First-principles data

formula  space group  system  method  calculated E_g [eV]
CdGeSe4Zn  #82  -1.2% uniaxial strain along [100]  DFT (r2SCAN)  1.3